Simulation summary

| compound | case | functional | remark | result |
|---|---|---|---|---|
| atomic O adsorbed on Ru(0001) precovered with 11.8 O per nm² | 1.02 nm² cell | RPBE//rev-vdW-DF2 | the same calculation in rev-vdW-DF2 missed its lab check on clean surfaces | formation energy w.r.t. H2O(g) + H2(g) 0.99 eV; E_ads − E_ads(clean surface), positive if weaker 1.17 eV |
| CH2CH(CH2)O adsorbed on Mo(111) | - | rev-vdW-DF2 | this method missed its lab check | formation energy w.r.t. CH4(g) + H2O(g) + H2(g) 1.51 eV |